PtTe [P4₂/mmc, no. 131] was studied in DFT-r2SCAN, where its lowest optical phonon frequency at Γ (imaginary shown as negative) equals 80.60 cm-1.
Cu₂ZnSnSe₄ [I4̄2m, no. 121] (4 GPa) was studied in MACE-MPA-0 (machine-learned potential), where its lowest optical phonon frequency at Γ (imaginary shown as negative) equals 49.29 cm-1.
SrTiO₂Se [Pmm2, no. 25] (7.5 GPa) was studied in PET-OMat-S (machine-learned potential), where its lowest optical phonon frequency at Γ (imaginary shown as negative) equals -112.9 cm-1.
ordered W₀.₅Mo₀.₅ [Cmmm, no. 65] (+2.4% equibiaxial strain in (100), other strain components zero) was studied in DFT (LDA), where its lowest optical phonon frequency at Γ (imaginary shown as negative) equals 132.1 cm-1.